First-principles data

Q: What does DFT-HSE06 give for the (F_O + Ti_Hf) complex in baddeleyite-type HfO2 (charge 0, spin 1/2, on the O site with 3 Hf at a mean 2.08 Å, about C1 symmetry, nucleus: F with 2 Hf at 2.12 to 2.24 Å and 1 Ti at 2.21 Å, part of the defect, 2.21 Å from the atom with the most spin)?
A: The Voronoi atomic spin population ρ is 0.018 electrons and the p-projected spin magnetization within the atom's PAW sphere is 0.003 electrons.